DFT results

Task: estimate the DFT-r2SCAN result for the Li-La-Mg compound LiLaMg11 (C2/m, No. 12).
Answer: L* (CIELAB colour) 89, color coordinate a* 4, b* coordinate in CIELAB colour space 0.00 and C* 4

Task: estimate the DFT-r2SCAN result for the Ta-Ni-Ga compound TaNi6Ga (P-6m2, No. 187).
Answer: L* (CIELAB colour) 81, color coordinate a* 2, b* coordinate in CIELAB colour space 1 and C* 2

Q: What does DFT-r2SCAN give for YbPdH3 (Pm-3m)?
A: The L* (CIELAB colour) is 62, the color coordinate a* is -5, the b* coordinate in CIELAB colour space is -1 and the C* is 5.

Task: estimate the r²SCAN+rVV10 result for InTa2Se4 (indium tantalum selenide) (Imm2, No. 44).
Answer: L* (CIELAB colour) 64, color coordinate a* 2, b* coordinate in CIELAB colour space -8 and C* 9